Computed values

Task: estimate the r2SCAN+rVV10 result for C10H10CdCl2N2S2 [Fdd2].
Answer: field gradient Vzz (S) 19.7 ×10²¹ V/m², field gradient's asymmetry (S) 0.53, quadrupole coupling size (S) 33.0 MHz, highest NQR line (S) 17.3 MHz, field gradient Vzz (Cl) 9.34 ×10²¹ V/m² and field gradient's asymmetry (Cl) 0.38

Q: What does r2SCAN+rVV10 give for C12H8MnN6O5 [P-1]?
A: The mean Bader charge (Mn) is 1.61 e, the mean Bader charge (C) is 0.72 e, the mean Bader charge (O) is -1.28 e, the mean Bader charge (N) is -1.00 e and the mean Bader charge (H) is 0.27 e.

Q: What does r2SCAN give for the lithium lead fluoride Li2PbF6 [P-31m]?
A: The energy of formation is -2.64 eV/atom.

Task: estimate the r2SCAN result for Ba2Pt2Zn intermetallic [Immm].
Answer: nearest neighbours (Pt–Zn) 2.65 Å and nearest neighbours (Ba–Pt) 3.30 Å

Q: What does r2SCAN give for Sc2RhCuGa4 intermetallic [Amm2]?
A: The absorption of a small sphere in water (400 to 700 nm) is 14 μm²/μm³ and the absorption of a small sphere in water (700 to 1350 nm) is 5.2 μm²/μm³.

Q: What does r2SCAN+U shifted to the HSE06 gap give for Cs1 F3 O1 V1 [Pbam]?
A: The refractive index at 589 nm (along a) is 1.73, the refractive index at 589 nm (along b) is 1.61 and the refractive index at 589 nm (along c) is 1.54.

Task: estimate the r2SCAN result for Au5In3 [Cmcm].
Answer: unscreened plasma energy of free electrons 5.50 eV, least unscreened plasma energy over polarisations 5.31 eV, lowest plasmon 10.16 eV, plasmonic quality −ε1/ε2 at 633 nm 1.3, sunlight absorbed by an opaque piece 20 % and daylight through a 10 nm film 20 %

Q: What does HSE06 give for Cs3Ce2TbS6 [C2/m] (remark: 4f levels left out)?
A: The theoretical least direct gap is 2.86 eV.

Task: estimate the r2SCAN+rVV10 result for the rubidium silver niobium chloride RbAg2NbCl8 [P-1].
Answer: field gradient Vzz (Nb) 3.20 ×10²¹ V/m², field gradient's asymmetry (Nb) 0.79, quadrupole coupling size (Nb) 24.7 MHz and highest NQR line (Nb) 3.91 MHz

Q: What does r2SCAN+rVV10 shifted to the HSE06 gap give for C12H10N2PtS2 [C2/c]?
A: The refractive index at 589 nm (along b) is 0.00, the refractive index at 589 nm (nearly perpendicular to the ab plane) is 1.74 and the refractive index at 589 nm (at 9° from a) is 2.60.

Task: estimate the r2SCAN result for La2Pd3Zn2 intermetallic [Cmcm].
Answer: colour CIELAB (L*) 75, colour CIELAB (a*) 4, colour CIELAB (b*) 2 and colour CIELAB (C*) 4

Q: What does r2SCAN give for Ba2Cu2AlF12 [P-1]?
A: The energy above hull is 0.0 meV/atom, the cohesive energy is 4.70 eV/atom and the density is 4.97 g/cm³.

Task: estimate the r2SCAN+rVV10 result for the barium scandium selenide BaSc2Se4 [Pnma].
Answer: energy of formation -2.14 eV/atom

Task: estimate the r2SCAN result for Sc3Ag2In3 [P-62m].
Answer: electrons per atom (filled shells, Sc 3d) 1.8, band centre from the Fermi level (filled shells, Sc 3d) -1.74 eV, electrons per atom (filled shells, Ag 4d) 9.7, band centre from the Fermi level (filled shells, Ag 4d) -5.68 eV, electrons per atom (filled shells, In 5s) 1.2 and band centre from the Fermi level (filled shells, In 5s) -5.78 eV

Q: What does r2SCAN+rVV10 give for C20H17ClN2O4 [P1]?
A: The energy of formation is -0.05 eV/atom.

Task: estimate the r2SCAN result for the hafnium carbide Hf2C [R-3m].
Answer: absorption of a small sphere in water (400 to 700 nm) 20 μm²/μm³ and absorption of a small sphere in water (700 to 1350 nm) 6.9 μm²/μm³

Q: What does r2SCAN give for MoRh2Zn intermetallic [P4/mmm]?
A: The plasma frequency is 6.42 eV, the rms Fermi velocity is 6.27 ×10⁵ m/s, the resistivity times mean free path is 7.77 ×10⁻¹⁶ Ω m², the lowest plasma frequency is 6.04 eV, the highest plasma frequency is 6.60 eV and the resistivity times mean free path along best axis is 7.25 ×10⁻¹⁶ Ω m².

Q: What does r2SCAN give for Ti3Mn intermetallic [Immm]?
A: The states at the Fermi level per eV per atom of its element (Ti 3d) is 0.64 and the states at the Fermi level per eV per atom of its element (Mn 3d) is 0.30.

Q: What does r2SCAN give for Zr2Ir2Zn intermetallic [Immm]?
A: The mean Bader charge (Zr) is 1.67 e, the mean Bader charge (Ir) is -1.75 e and the mean Bader charge (Zn) is 0.16 e.

Task: estimate the r2SCAN+U result for B3 Ba4 Cu4 La4 O18 [Pmm2].
Answer: electrons per atom (filled shells, Ba 5p) 5.9, band centre from the Fermi level (filled shells, Ba 5p) -12.88 eV, electrons per atom (filled shells, La 5d) 1.2, band centre from the Fermi level (filled shells, La 5d) -4.61 eV, electrons per atom (filled shells, La 4f) 0.2 and band centre from the Fermi level (filled shells, La 4f) -3.55 eV

Task: estimate the r2SCAN result for Y2Ni3RhAs4 [P-4m2].
Answer: energy of formation -0.87 eV/atom

Task: estimate the HSE06 result for MnAl(HPO4)2(OH)·6H2O [P-1].
Answer: theoretical band gap 5.43 eV

Task: estimate the r2SCAN+U result for Na1 O14 P4 Ti2 [P1].
Answer: energy above hull 0.0 meV/atom and density 2.93 g/cm³

Task: estimate the r2SCAN result for LaMgCoAl2 [P4/mmm].
Answer: mean Bader basin volume (La) 26.0 Å³, mean Bader basin volume (Mg) 7.4 Å³, mean Bader basin volume (Co) 36.3 Å³ and mean Bader basin volume (Al) 15.3 Å³

Q: What does r2SCAN give for La3Pt2ZnIn3 intermetallic [P-62m]?
A: The quadrupole coupling size (Zn) is 4.62 MHz, the highest NQR line (Zn) is 1.38 MHz, the field gradient Vzz (In) is -5.96 ×10²¹ V/m², the field gradient's asymmetry (In) is 0.80, the quadrupole coupling size (In) is 111 MHz and the highest NQR line (In) is 17.5 MHz.

Q: What does r2SCAN give for the titanium sulfide Ti2S3 [Cc]?
A: The energy of formation is -1.64 eV/atom.

Q: What does r2SCAN give for the manganese tantalum sulfide MnTa3S6 [P6322]?
A: The magnetisation is 0.28 T and the spin polarisation at Fermi level is 42 %.

Q: What does r2SCAN give for FeCo8 [I4/mmm]?
A: The interband ε2 (3 eV) is 17 and the interband ε2 (5 eV) is 4.2.

Q: What does r2SCAN give for La2NiSn6 intermetallic [Amm2]?
A: The states at the Fermi level is 0.29 per eV per atom.

Q: What does r2SCAN give for Br1 Ca2 H3 [P-3m1]?
A: The field gradient Vzz (Ca) is 1.74 ×10²¹ V/m², the field gradient's asymmetry (Ca) is 0.00, the quadrupole coupling size (Ca) is 1.72 MHz, the highest NQR line (Ca) is 0.368 MHz, the field gradient Vzz (Br) is 5.47 ×10²¹ V/m² and the field gradient's asymmetry (Br) is 0.00.

Task: estimate the r2SCAN+rVV10 result for C14H14N2NiO5S2 [P-1].
Answer: net moment 0.00 μB/atom

Q: What does r2SCAN give for Y5Cu4Zn intermetallic [P4/mmm]?
A: The colour CIELAB (L*) is 70, the colour CIELAB (a*) is 0.00, the colour CIELAB (b*) is 5 and the colour CIELAB (C*) is 5.